DFT results

K5Cl4I (C2/m), neutral K self-interstitial (K_i), 30 atoms per supercell by DFT (LDA) (remark: doubtful: the moment doesn't fit the electron count, so bands are partly filled on this k-mesh) → net μ_spin per cell 0.554 μ_B, max. atomic spin moment ms 0.085 μ_B
InGaTe2, neutral Ga vacancy (V_Ga) (site 2 of 2) in a sheet, 36 atoms per supercell by DFT-PBE (remark: doubtful) → net μ_spin per cell 0.349 μ_B, max. atomic spin moment ms 0.007 μ_B